Simulation summary

With MEAM (force field), we obtain for α-titanium a lowest optical phonon frequency at Γ (imaginary shown as negative) of 170.4 1/cm.
Calculations on purple plague (AuAl2) (Fm-3m) (+1.6% uniaxial strain along [001]) with PBEsol yield a lowest optical phonon frequency at Γ (imaginary shown as negative) of 226.9 1/cm.
With SevenNet-l3i5 (machine-learned potential), we obtain for LiSrGaP2 (I-4m2) (+1% uniaxial deformation along [110]) a lowest optical phonon frequency at Γ (imaginary shown as negative) of 41.03 1/cm.
Calculations on CdZnSeTe (Pmm2) ((100) in-plane biaxial strain of -1.6%) with BLYP+D3 yield a lowest optical phonon frequency at Γ (imaginary shown as negative) of 31.08 1/cm.
Calculations on Lu3PbS4 (Pm-3m) (in the Lu3ScS4 lattice) with PBE yield a lowest optical phonon frequency at Γ (imaginary shown as negative) of -27.15 1/cm.
With PET-OMAD-S+D3(BJ) (machine-learned potential), we obtain for strontium zirconate (SrZrO3) (Pm-3m) (in the SrTiO3 lattice) a lowest optical phonon frequency at Γ (imaginary shown as negative) of -204.1 1/cm.
With PBEsol, we obtain for L12 NbRu3 (Pm-3m) (at 2.5 GPa) a lowest optical phonon frequency at Γ (imaginary shown as negative) of 146.2 1/cm.
Calculations on titanium monosilicide (TiSi) (Cmmm) ((001) in-plane biaxial strain of +2%) with PBE yield a lowest optical phonon frequency at Γ (imaginary shown as negative) of 125.8 1/cm.
Calculations on ordered Sn0.5Ge0.5O2 (I4_1md) ((001) in-plane biaxial strain of +1.5%) with PBEsol yield a lowest optical phonon frequency at Γ (imaginary shown as negative) of 123.8 1/cm.
Calculations on ordered TiSe0.5S0.5 (P-6m2) with PBE yield a lowest optical phonon frequency at Γ (imaginary shown as negative) of 193.7 1/cm.
Calculations on AlGa2PAs2 (Imm2) with GFN1-xTB (tight binding) yield a lowest optical phonon frequency at Γ (imaginary shown as negative) of 63.60 1/cm.
Calculations on Ga3Al2As4P (R3m) with PET-OMat-S (machine-learned potential) yield a lowest optical phonon frequency at Γ (imaginary shown as negative) of 46.87 1/cm.
Calculations on TaNi3 (Fm-3m) with EAM (force field) yield a lowest optical phonon frequency at Γ (imaginary shown as negative) of 186.3 1/cm.
Calculations on CaPbRu2O6 (I-42m) with MACE-MPA-0 (machine-learned potential) yield a lowest optical phonon frequency at Γ (imaginary shown as negative) of -129.3 1/cm.
With r²SCAN, we obtain for L10 NiCu (P4/mmm) (-2.4% biaxial strain in the (001) plane) a lowest optical phonon frequency at Γ (imaginary shown as negative) of 188.8 1/cm.
Calculations on InAg3Li4S4 (P-43m) with PBEsol yield a lowest optical phonon frequency at Γ (imaginary shown as negative) of 39.76 1/cm.